Simulation summary

SevenNet-0 (machine-learned potential) run on Pb5SiC2 (space group P3m1), -1.5% biaxial strain in the (0001) plane finished: V/N = 24 Å^3/atom
r2SCAN run on NaCrO2 (space group C2/m) finished: V/N = 10 Å^3/atom